compound	space group	system	functional	remark	result
hexagonal Ni7Y3B2	No. 194	r2SCAN-optimized geometry	r2SCAN + SOC + Boltzmann transport with a constant relaxation time	the same calculation in r2SCAN missed its lab check on Hall coefficients for a constant mean free path	weak-field ordinary Hall coefficient at 295 K with the magnetic field along the a axis -3.67 ×10⁻¹⁰ m³/C; low-field ordinary RH (295 K, H ∥ c) -2.55 ×10⁻¹⁰ m³/C; orientationally averaged weak-field ordinary Hall coefficient at 295 K -3.29 ×10⁻¹⁰ m³/C
Lu2CoGa8	P4/mmm	r2SCAN structure	PBEsol + Boltzmann transport with a constant mean free path	the same calculation in r2SCAN missed its lab check; so anisotropic that a polycrystal's value can lie far from the mean	weak-field ordinary Hall coefficient at 295 K with the magnetic field along the a axis -2.26 ×10⁻¹⁰ m³/C; low-field ordinary RH (295 K, H ∥ c) -3.34 ×10⁻¹⁰ m³/C; orientationally averaged weak-field ordinary Hall coefficient at 295 K -2.62 ×10⁻¹⁰ m³/C
tetragonal IrZr2	No. 140	r2SCAN-optimized geometry	LAK + Boltzmann transport with a constant mean free path	the same calculation in r2SCAN missed its lab check; the lattice has imaginary phonons at 295 K in one or more functionals; the mean Hall coefficient's sign depends on the scattering that is assumed	weak-field ordinary Hall coefficient at 295 K with the magnetic field along the a axis -0.113 ×10⁻¹⁰ m³/C; low-field ordinary RH (295 K, H ∥ c) -1.83 ×10⁻¹⁰ m³/C; orientationally averaged weak-field ordinary Hall coefficient at 295 K -0.685 ×10⁻¹⁰ m³/C
orthorhombic FeTaP	No. 62	r2SCAN-relaxed structure, b < a < c	HSE06 + Boltzmann transport with a constant mean free path	the same calculation in r2SCAN missed its lab check	weak-field ordinary Hall coefficient at 295 K with the magnetic field along the a axis -6.90 ×10⁻¹⁰ m³/C; ordinary RH (B ∥ b, B → 0, 295 K) 8.61 ×10⁻¹⁰ m³/C; low-field ordinary RH (295 K, H ∥ c) -7.09 ×10⁻¹⁰ m³/C; orientationally averaged weak-field ordinary Hall coefficient at 295 K -1.79 ×10⁻¹⁰ m³/C
monoclinic AlAu	No. 11	r2SCAN-relaxed structure, b < a < c	PBEsol + Boltzmann transport with a constant mean free path	the same calculation in r2SCAN missed its lab check; a component's sign depends on the scattering that is assumed; so anisotropic that a polycrystal's value can lie far from the mean	orientationally averaged weak-field ordinary Hall coefficient at 295 K 0.539 ×10⁻¹⁰ m³/C
4H-silver	No. 194	r2SCAN-optimized geometry	LAK + Boltzmann transport with a constant mean free path	the same calculation in r2SCAN missed its lab check	weak-field ordinary Hall coefficient at 295 K with the magnetic field along the a axis -0.822 ×10⁻¹⁰ m³/C; low-field ordinary RH (295 K, H ∥ c) -0.600 ×10⁻¹⁰ m³/C; orientationally averaged weak-field ordinary Hall coefficient at 295 K -0.748 ×10⁻¹⁰ m³/C
dhcp La	P63/mmc	r2SCAN structure	r2SCAN + SOC + Boltzmann transport with a constant mean free path	the same calculation in r2SCAN missed its lab check; the structure isn't fully relaxed; the lattice has imaginary phonons at 295 K in one or more functionals	weak-field ordinary Hall coefficient at 295 K with the magnetic field along the a axis -2.65 ×10⁻¹⁰ m³/C; low-field ordinary RH (295 K, H ∥ c) -3.66 ×10⁻¹⁰ m³/C; orientationally averaged weak-field ordinary Hall coefficient at 295 K -2.99 ×10⁻¹⁰ m³/C
hexagonal AuLaGe	No. 186	r2SCAN-optimized geometry	r2SCAN + SOC + Boltzmann transport with a constant mean free path	the same calculation in r2SCAN missed its lab check; the mean Hall coefficient's sign depends on the scattering that is assumed; so anisotropic that a polycrystal's value can lie far from the mean	weak-field ordinary Hall coefficient at 295 K with the magnetic field along the a axis -14.8 ×10⁻¹⁰ m³/C; low-field ordinary RH (295 K, H ∥ c) -3.94 ×10⁻¹⁰ m³/C; orientationally averaged weak-field ordinary Hall coefficient at 295 K -11.2 ×10⁻¹⁰ m³/C
orthorhombic diruthenium phosphide	No. 62	r2SCAN-relaxed structure, b < a < c	LAK + Boltzmann transport with a constant relaxation time	the same calculation in r2SCAN missed its lab check on Hall coefficients for a constant mean free path; a component's sign depends on the scattering that is assumed	weak-field ordinary Hall coefficient at 295 K with the magnetic field along the a axis -5.50 ×10⁻¹⁰ m³/C; ordinary RH (B ∥ b, B → 0, 295 K) -7.36 ×10⁻¹⁰ m³/C; low-field ordinary RH (295 K, H ∥ c) -6.97 ×10⁻¹⁰ m³/C; orientationally averaged weak-field ordinary Hall coefficient at 295 K -6.61 ×10⁻¹⁰ m³/C
hexagonal InPtSc	No. 189	r2SCAN-optimized geometry	r2SCAN + Boltzmann transport with a constant mean free path	this method missed its lab check; so anisotropic that a polycrystal's value can lie far from the mean	weak-field ordinary Hall coefficient at 295 K with the magnetic field along the a axis 1.72 ×10⁻¹⁰ m³/C; low-field ordinary RH (295 K, H ∥ c) 9.97 ×10⁻¹⁰ m³/C; orientationally averaged weak-field ordinary Hall coefficient at 295 K 4.47 ×10⁻¹⁰ m³/C
monoclinic Ir2Ca2Si	No. 15	r²SCAN geometry, b < c < a setting	HSE06 + Boltzmann transport with a constant mean free path	the same calculation in r2SCAN missed its lab check; so anisotropic that a polycrystal's value can lie far from the mean	orientationally averaged weak-field ordinary Hall coefficient at 295 K 2.77 ×10⁻¹⁰ m³/C
ScNi2In	Fm-3m	r2SCAN structure	r2SCAN + SOC + Boltzmann transport with a constant mean free path	the same calculation in r2SCAN missed its lab check	ordinary Hall coefficient for ωcτ ≪ 1 at 295 K (RH < 0 for electrons) 1.02 ×10⁻¹⁰ m³/C
α-Be17Ti2	-	r2SCAN-optimized geometry	LAK + Boltzmann transport with a constant mean free path	the same calculation in r2SCAN missed its lab check	weak-field ordinary Hall coefficient at 295 K with the magnetic field along the a axis 3.75 ×10⁻¹⁰ m³/C; low-field ordinary RH (295 K, H ∥ c) 1.94 ×10⁻¹⁰ m³/C; orientationally averaged weak-field ordinary Hall coefficient at 295 K 3.15 ×10⁻¹⁰ m³/C
BaHg2Tl2	P42/mnm	r2SCAN structure	r2SCAN + SOC + Boltzmann transport with a constant mean free path	the same calculation in r2SCAN missed its lab check; the mean Hall coefficient's sign depends on the scattering that is assumed	weak-field ordinary Hall coefficient at 295 K with the magnetic field along the a axis -7.07 ×10⁻¹⁰ m³/C; low-field ordinary RH (295 K, H ∥ c) 11.7 ×10⁻¹⁰ m³/C; orientationally averaged weak-field ordinary Hall coefficient at 295 K -0.810 ×10⁻¹⁰ m³/C
cubic Ni2W3N	No. 213	r2SCAN-optimized geometry	r2SCAN + Boltzmann transport with a constant relaxation time	this method missed its lab check on Hall coefficients for a constant mean free path	ordinary Hall coefficient for ωcτ ≪ 1 at 295 K (RH < 0 for electrons) 4.46 ×10⁻¹⁰ m³/C
orthorhombic PtBaAs2	No. 63	after r2SCAN structural relaxation, unit cell with c < a < b	r2SCAN + Boltzmann transport with a constant mean free path	this method missed its lab check; so anisotropic that a polycrystal's value can lie far from the mean	weak-field ordinary Hall coefficient at 295 K with the magnetic field along the a axis -6.30 ×10⁻¹⁰ m³/C; ordinary RH (B ∥ b, B → 0, 295 K) 1.70 ×10⁻¹⁰ m³/C; low-field ordinary RH (295 K, H ∥ c) 11.5 ×10⁻¹⁰ m³/C; orientationally averaged weak-field ordinary Hall coefficient at 295 K 2.29 ×10⁻¹⁰ m³/C
hexagonal Tl2Ba	No. 194	r2SCAN-optimized geometry	LAK + Boltzmann transport with a constant mean free path	the same calculation in r2SCAN missed its lab check; the mean Hall coefficient's sign depends on the scattering that is assumed	weak-field ordinary Hall coefficient at 295 K with the magnetic field along the a axis 13.5 ×10⁻¹⁰ m³/C; low-field ordinary RH (295 K, H ∥ c) 3.64 ×10⁻¹⁰ m³/C; orientationally averaged weak-field ordinary Hall coefficient at 295 K 10.2 ×10⁻¹⁰ m³/C
BaAg	Pnma	r2SCAN structure, axes b < c < a	r2SCAN + SOC + Boltzmann transport with a constant relaxation time	the same calculation in r2SCAN missed its lab check on Hall coefficients for a constant mean free path; the mean Hall coefficient's sign depends on the scattering that is assumed	weak-field ordinary Hall coefficient at 295 K with the magnetic field along the a axis 6.21 ×10⁻¹⁰ m³/C; ordinary RH (B ∥ b, B → 0, 295 K) -7.88 ×10⁻¹⁰ m³/C; low-field ordinary RH (295 K, H ∥ c) 7.86 ×10⁻¹⁰ m³/C; orientationally averaged weak-field ordinary Hall coefficient at 295 K 2.06 ×10⁻¹⁰ m³/C
beta-Pd3Mg	-	r2SCAN-optimized geometry	HSE06 + Boltzmann transport with a constant mean free path	the same calculation in r2SCAN missed its lab check	ordinary Hall coefficient for ωcτ ≪ 1 at 295 K (RH < 0 for electrons) -0.365 ×10⁻¹⁰ m³/C
cubic Ag16Ca6N	No. 229	r2SCAN-optimized geometry	PBEsol + Boltzmann transport with a constant mean free path	the same calculation in r2SCAN missed its lab check; the mean Hall coefficient's sign depends on the scattering that is assumed	ordinary Hall coefficient for ωcτ ≪ 1 at 295 K (RH < 0 for electrons) 10.3 ×10⁻¹⁰ m³/C
hexagonal AgZr5Sb3	No. 193	r2SCAN-optimized geometry	r2SCAN + SOC + Boltzmann transport with a constant relaxation time	the same calculation in r2SCAN missed its lab check on Hall coefficients for a constant mean free path; so anisotropic that a polycrystal's value can lie far from the mean	weak-field ordinary Hall coefficient at 295 K with the magnetic field along the a axis -2.71 ×10⁻¹⁰ m³/C; low-field ordinary RH (295 K, H ∥ c) -25.9 ×10⁻¹⁰ m³/C; orientationally averaged weak-field ordinary Hall coefficient at 295 K -10.4 ×10⁻¹⁰ m³/C
hexagonal CuLuSi	No. 194	r2SCAN-optimized geometry	LAK + Boltzmann transport with a constant relaxation time	the same calculation in r2SCAN missed its lab check on Hall coefficients for a constant mean free path; the mean Hall coefficient's sign depends on the scattering that is assumed	weak-field ordinary Hall coefficient at 295 K with the magnetic field along the a axis 14.6 ×10⁻¹⁰ m³/C; low-field ordinary RH (295 K, H ∥ c) 11.8 ×10⁻¹⁰ m³/C; orientationally averaged weak-field ordinary Hall coefficient at 295 K 13.7 ×10⁻¹⁰ m³/C
hexagonal Nb3Se4	No. 176	r2SCAN-optimized geometry	r2SCAN + SOC + Boltzmann transport with a constant relaxation time	the same calculation in r2SCAN missed its lab check on Hall coefficients for a constant mean free path; the mean Hall coefficient's sign depends on the scattering that is assumed; so anisotropic that a polycrystal's value can lie far from the mean	weak-field ordinary Hall coefficient at 295 K with the magnetic field along the a axis -12.2 ×10⁻¹⁰ m³/C; low-field ordinary RH (295 K, H ∥ c) 43.4 ×10⁻¹⁰ m³/C; orientationally averaged weak-field ordinary Hall coefficient at 295 K 6.30 ×10⁻¹⁰ m³/C
D019 Mg0.25Cd0.75	No. 194	r2SCAN-optimized geometry	LAK + Boltzmann transport with a constant mean free path	the same calculation in r2SCAN missed its lab check	weak-field ordinary Hall coefficient at 295 K with the magnetic field along the a axis 1.14 ×10⁻¹⁰ m³/C; low-field ordinary RH (295 K, H ∥ c) -1.22 ×10⁻¹⁰ m³/C; orientationally averaged weak-field ordinary Hall coefficient at 295 K 0.356 ×10⁻¹⁰ m³/C